DFT results

Crystal; System; Theory; Length of the new Si-Si bond in the product [Å]
hydrogen-passivated Si(100)-2×1 surface with one H bonded to each dimer Si atom; reaction Si-H* + SiH3Me → Si-SiH2Me* + H2 (ligand exchange on a hydrogen-ended surface), computational cell spanning 1.18 nm^2; r2SCAN+rVV10; 2.34